Cd2CuMo7 (C2/m) was studied in DFT-r2SCAN, where its net spin moment equals 0.00 Bohr magnetons per atom.
Within DFT-r2SCAN, As4Fe3Mn5 (P-42m) is found to have a net spin moment of 0.00 Bohr magnetons per atom.